r2SCAN on HSE06 geometries gives a B_Al-Ca_Al pair in AlN (charge 0, spin 1/2, about Cs symmetry, nucleus: Al with 4 N at 1.82 to 1.91 Å, 1.91 Å from the atom with the most spin, mean of 2 alike) (remark: the isotropic part lacks core polarization) an isotropic ²⁷Al hyperfine coupling a of -26.7 MHz and an axial ²⁷Al hyperfine coupling b (A∥ = a + 2b) of 0.97 MHz.